Calculated properties

Compound  Symmetry  Case  Method  Work function Φ [eV]
Ta₃Ru₂Al(110)  P4/mmm  6.3 Å thick film  r²SCAN  4.57
LaIrRhAs2  P4/nmm  (100) surface, 4.3 Å film  rev-vdW-DF2  3.82
Zr₂Zn₂GaAl  -  (112̄0)-oriented film, ca. 8 Å thick, outermost aluminum exchanged for indium  AM05  4.07
Fe2Co5Si  Pbam  (100) surface, 12.0 Å film  GGA-PBEsol  4.32